First-principles data

| crystal | space group | system | theory | remark | net magnetic moment [μB/atom] | experiment |
|---|---|---|---|---|---|---|
| hcp Co | P63/mmc | spins up-up-down-down | PBEsol+SOC | - | 0.00 | Co (P63/mmc): saturation moment per atom = 1.72 μB (from saturation magnetisation) |
| potassium pentachlorooxomolybdate(V) | I4mm | -2% uniaxial strain along [100] | r2SCAN meta-GGA | - | 0.11 | - |
| KCdCrBr6 | P312 | - | DD-PBE0 | - | 0.33 | - |
| Ru2Co11NiZn2 | I4/mmm | +2% biaxial strain in the (001) plane | DFT (PBEsol) | - | 0.82 | - |
| Pt3Ni | P4/mmm | +0.8% uniaxial strain along [001] | DFT (PBEsol) | - | 0.39 | - |
| Hf2FeZn | P4/mmm | - | DFT-LDA | - | 0.09 | - |
| MnPb4 | Fmmm | - | PBEsol+SOC | not the ground state | 0.00 | - |
| ZrFe5B2 | Immm | - | MS-B86bl | - | 1.25 | - |